DFT results

orthorhombic K₂PtSb₂ (Cmcm)
functional: PET-MAD-S 1.6 (machine-learned potential)
average volume per atom: 32.8 Å³/atom

rock-salt KBr, (001) slab, 13.1-Å-thick slab
functional: hybrid DFT (HSE06)
average nearest-neighbor distance ⟨dNN⟩: 3.313 Å
geometric slab thickness excluding atomic radii: 10.04 Å
separation of the closest pair of atoms: 3.292 Å